## Ba7Tl12Zn2S14 (P1), close pair
DFT-HSE06 results
remark: doubtful: it includes the strain energy of another functional's geometry
defect–defect interaction energy (negative if attractive): -0.705 eV

## Be2Cd5GaSe8 (P1), close pair
DFT-r2SCAN results
remark: doubtful
defect–defect interaction energy (negative if attractive): -0.806 eV

## IrPt5Pd4Si5 (C2), far pair
DFT-r2SCAN results
remark: doubtful: the cells may differ in a second way, such as a distortion that only some of them made, so their differences needn't come from the stated change
defect–defect interaction energy (negative if attractive): -0.148 eV

## Al5B20C2N23 (No. 1), distant pair
B3PW91 results
remark: doubtful: it includes the strain energy of another functional's geometry
defect–defect interaction energy (negative if attractive): 0.095 eV

## Ca7Mg2N5S (No. 1), short dopant–dopant distance
MACE-MPA-0+D3(BJ) (machine-learned potential) results
remark: doubtful: the cells may differ in a second way, such as a distortion that only some of them made, so their differences needn't come from the stated change
defect–defect interaction energy (negative if attractive): 0.529 eV

## CrFe8Ge3 (P-1), middle pair
DFT-PBEsol results
remark: doubtful: the cell, or its vacuum, may be too small for this result
defect–defect interaction energy (negative if attractive): -0.114 eV

## Au8Cu7Mo (No. 139), middle dopant–dopant configuration
EAM (force field) results
defect–defect interaction energy (negative if attractive): 0.032 eV

## NaGa5S9 (P1), close pair
MS0 results
remark: doubtful: it includes the strain energy of another functional's geometry
defect–defect interaction energy (negative if attractive): 0.637 eV

## Ca2In7Rh2Sn (No. 8), distant pair
DFT-HSE06 results
remark: doubtful: it includes the strain energy of another functional's geometry
defect–defect interaction energy (negative if attractive): 0.153 eV

## In7PdSb8 (No. 115), distant pair
DFT (LDA) results
remark: doubtful: it includes the strain energy of another functional's geometry
defect–defect interaction energy (negative if attractive): 0.019 eV

## As2Cu5SbSe8 (No. 1), short dopant–dopant distance
HISS results
remark: doubtful: it includes the strain energy of another functional's geometry
defect–defect interaction energy (negative if attractive): -2.084 eV

## BC5Mo2Si2Ta2 (No. 8), short dopant–dopant distance
PET-MAD-S 1.6 (machine-learned potential) results
remark: doubtful: the cells may differ in a second way, such as a distortion that only some of them made, so their differences needn't come from the stated change
defect–defect interaction energy (negative if attractive): -5.871 eV

## Au7Ca6Ga (No. 1), distant pair
MACE-MPA-0 (machine-learned potential) results
remark: doubtful: the cells may differ in a second way, such as a distortion that only some of them made, so their differences needn't come from the stated change
defect–defect interaction energy (negative if attractive): -0.208 eV

## Al16Pd7W (No. 123), distant pair
HSE03 results
remark: doubtful: it includes the strain energy of another functional's geometry
defect–defect interaction energy (negative if attractive): -0.185 eV

## Co2S25 (No. 1), short dopant–dopant distance
PET-OMat-S (machine-learned potential) results
remark: doubtful: it includes the strain energy of another functional's geometry
defect–defect interaction energy (negative if attractive): -1.325 eV

## Al7Cu4NiO16 (No. 35), short dopant–dopant distance
DFT-r2SCAN results
remark: doubtful: the cells may differ in a second way, such as a distortion that only some of them made, so their differences needn't come from the stated change
defect–defect interaction energy (negative if attractive): 0.551 eV

## BiMg3O15Ti5 (No. 1), middle dopant–dopant configuration
HISS results
remark: doubtful: it includes the strain energy of another functional's geometry
defect–defect interaction energy (negative if attractive): -0.656 eV

## As2Ta9Te16 (No. 1), short dopant–dopant distance
PET-OMat-S (machine-learned potential) results
remark: doubtful: it includes the strain energy of another functional's geometry
defect–defect interaction energy (negative if attractive): -0.469 eV

## Ga9Mn2Zn (No. 1), distant pair
DFT-HSE06 results
remark: doubtful: it includes the strain energy of another functional's geometry
defect–defect interaction energy (negative if attractive): 0.102 eV

## Al9As2Ga6P10Sb3 (No. 5), middle dopant–dopant configuration
DFT-r2SCAN results
remark: doubtful: the reference from which the result counts may be unsound
defect–defect interaction energy (negative if attractive): 0.033 eV

## GaAl3B4CN7 (P1), far pair
DFT-r2SCAN results
remark: doubtful: the cells may differ in a second way, such as a distortion that only some of them made, so their differences needn't come from the stated change
defect–defect interaction energy (negative if attractive): -2.048 eV

## CS7Zn8 (No. 8), short dopant–dopant distance
DFT-PBEsol results
defect–defect interaction energy (negative if attractive): -0.280 eV

## O9PbTi8 (No. 160), middle dopant–dopant configuration
HISS results
remark: doubtful: it includes the strain energy of another functional's geometry
defect–defect interaction energy (negative if attractive): -1.067 eV

## Rh6S5SbSn6 (No. 2), middle dopant–dopant configuration
DFT (LDA) results
remark: doubtful: it includes the strain energy of another functional's geometry
defect–defect interaction energy (negative if attractive): 0.126 eV